Simulation summary

At the GGA-PBEsol level, a two-dimensional crystal of tungsten disulfide (+4% in-plane biaxial strain) shows a calculated electronic band gap of 1.06 eV. At the PBE0 level, WSiGe (space group P3212) (remark: doubtful: the run may have ended in a false, metastable or unconverged electronic or spin state) shows a calculated electronic band gap of 0.00 eV. According to GGA-PBEsol, wurtzite-derived zinc silicon nitride has a calculated electronic band gap of 3.40 eV. According to HSE06@PBE, orthorhombic PbMg$_3$S$_2$Se$_2$ (space group Cmm2, #35) (fixed CdMg$_3$S$_2$Se$_2$ cell) has a calculated electronic band gap of 1.57 eV.